1. AlN(10-10), with one F on each top Al and one H on each top N, recoil ejection of AlF from the surface, kick along the outward normal to the group AlF as a whole, which has 3 Al-N bonds to the surface and whose Al lies 1.56 Å below the highest atom, 0.93 nm² cell at 0 K, one trajectory after a recoil of 14.74 eV: r2SCAN molecular dynamics peak force opposing AlF ejection 6.26 eV/Å, outward normal displacement Δz of AlF at the force maximum 1.04 Å, ejection angle from the surface normal as the AlF clears the surface 50 degrees, in-plane translational energy of AlF on leaving the surface 0.93 eV, internal kinetic energy of AlF at the moment of escape 0.01 eV, kinetic energy of the substrate when the AlF group clears the surface 2.65 eV